Calculated properties

Crystal; Symmetry; System; Functional; Remark; Result
Pd2SnSe3; P-3m1; (0001) surface, 10.0 Å film; r2SCAN meta-GGA; -; "average nearest-neighbor distance 2.560 Å; slab thickness between the outermost nuclei 8.076 Å; minimum atomic pair distance r_min 2.503 Å"
rhombohedral Cd6 S4 Se1 Te1; R3, No. 146; Al(Cd) defect (next to 3 S and 1 Se), 1 in 12; DFT-LDA; doubtful: it includes the strain energy of another functional's geometry; substitution energy E_sub 0.2 eV
NiSeS; P213; Pd substituting for Ni, 1 in 8; r2SCAN meta-GGA; -; substitution energy E_sub 0.1 eV
orthorhombic Ge4 Hf1 Ti4 Zr3; Amm2, No. 38; -; PET-OMat-S (machine-learned potential); -; "S-wave velocity of the polycrystalline material 2.902 km/s; Debye characteristic temperature from elastic data 367.5 K"